First-principles data

DFT (PBEsol) gives Rh/Rh(111), single adatom at an A-type step with alternating Rh and Co edge atoms (remark: the added element's arrangement is assumed) a minimum Rh distance at the step's foot of 2.49 Å, a Bader charge at the step's foot of -0.06 e and an absolute Hirshfeld spin magnetic moment at the base of the step of 0.33 μ_B.
DFT (PBEsol) gives an isolated Rh adatom on 2 ML of pseudomorphic Rh on Ru(0001) (remark: functionals disagree on its spin; the added element's arrangement is assumed) an adatom–Rh bond length (shortest) at the lowest-barrier diffusion transition state of 2.37 Å, a transition-state height above the clean surface's topmost atom, for the lowest-barrier hop of 1.82 Å, a Bader partial charge at the lowest-barrier hop's transition state of 0.03 e and an absolute value of the Hirshfeld-projected spin moment on the adatom, easiest-hop TS of 0.00 μ_B.
DFT (PBEsol) predicts that a single Ru adatom on a single pseudomorphic layer of Rh on Cu(111) (remark: functionals disagree on its spin; the added element's arrangement is assumed) has an adatom–Rh bond length (shortest) at the lowest-barrier diffusion transition state of 2.36 Å, a transition-state height above the clean surface's topmost atom, for the lowest-barrier hop of 1.94 Å, a Bader partial charge at the lowest-barrier hop's transition state of 0.23 e and an absolute value of the Hirshfeld-projected spin moment on the adatom, easiest-hop TS of 1.04 μ_B.
DFT (PBEsol) gives a single Ir adatom on a pseudomorphic Rh bilayer on Ir(111) (remark: functionals disagree on its spin; the added element's arrangement is assumed) a closest Rh separation at the energetically most favourable adsorption site of 2.38 Å, a perpendicular height over the clean surface's highest atom, in the most favorable site of 1.67 Å, a Bader charge at the preferred adsorption site of -0.11 e, an absolute Hirshfeld spin moment of the adatom at its most stable site of 0.00 μ_B and a relative energy of the hcp site with respect to the fcc site of -0.142 eV.